Simulation summary

Crystal  Symmetry  System  Method  Remark  Result
(110) CoPt2Cu surface  P4/mmm, No. 123  t_film = 3.8 Å  DFT-HSE06  doubtful: it includes the strain energy of another functional's geometry  γ_surf 1.9 J m-2
GdCuO2  -  thin film exposing the (11-20) face, about 7 Å thick, orientation given in the ordered crystal's axes, with gallium in place of the outermost gadolinium  DFT-PBEsol  -  largest single-site spin moment (m_max) 6.846 μ_B
ZrH2S2  C2/m, No. 12  -  r²SCAN+D3(BJ)  -  modulus of rigidity (Hill average) 13.72 GPa; Hill-averaged Young's modulus 33.24 GPa; Poisson's ratio (Voigt–Reuss–Hill average) 0.212
UPd2S4  C2/c, No. 15  neutral palladium vacancy (V_Pd), simulation box of 28 atoms  DFT-r2SCAN  -  total spin moment per cell 6 μ_B; largest single-site spin moment (m_max) 1.881 μ_B
MnFeCo3PtNi2  P2/m, No. 10  -  vdW-DF-cx  -  density of states within about 0.4 eV of the Fermi energy 1.212 states/eV per atom; spin polarization near the Fermi level -23.85 %; largest single-site spin moment (m_max) 3.224 μ_B
W2Pd3Pt3  C222  -  DFT-HSE06  -  density of states within about 0.4 eV of the Fermi energy 0.401 states/eV per atom
(100) NpCu2Ge2 surface  I4/mmm, No. 139  t_film = 8.0 Å  DFT-PBEsol  -  largest single-site spin moment (m_max) 3.896 μ_B
W3MoC4  -  thin film exposing the (100) face, thickness ≈ 7 Å, indexed as {11-20} in the underlying hexagonal cell, Cr substituted for the outermost Mo  DFT-HSE06  -  computed E_g 0.0 eV
Zr2Ta3Ir  P6_3/mmc, No. 194  -  HISS  -  density of states within about 0.4 eV of the Fermi energy 0.426 states/eV per atom
Hf4NiSn  P4/mcc, No. 124  substitutional bismuth on the tin site (Bi_Sn), site fraction 1/4  BEEF-vdW  -  density of states within about 0.4 eV of the Fermi energy 1.056 states/eV per atom
Ba4SnP  P4/mmm, No. 123  neutral phosphorus on the tin site (P_Sn), relative to the pure elements, supercell of 24 atoms  DFT-HSE06  doubtful: it includes the strain energy of another functional's geometry  defect formation enthalpy ΔH_f -0.6 eV
MgScGa6  P4/mmm  Cd substituting for Ga (site 1 of 2), 1 in 24  HSE03  -  density of states within about 0.4 eV of the Fermi energy 0.358 states/eV per atom
Ru2RhAl3  P4/mmm  Au substituting for Rh, 1 in 4  r²SCAN+rVV10  -  density of states within about 0.4 eV of the Fermi energy 0.480 states/eV per atom
TaNb8  I4/mmm  (100) surface, 19.6 Å film  DFT-r2SCAN  -  mean nearest-neighbour distance 2.814 Å; vertical distance between the film's topmost and bottommost nuclei 17.85 Å; shortest interatomic distance 2.740 Å
(110) ZrAg2In surface  Fm-3m, No. 225  t_film = 7.1 Å  HISS  -  computed E_g 0.0 eV
CdZnGeO4  Cm, No. 8  neutral oxygen vacancy (V_O) (site 1 of 8), relative to the pure elements, supercell of 28 atoms  DFT-HSE06  doubtful: it includes the strain energy of another functional's geometry  defect formation enthalpy ΔH_f 3.9 eV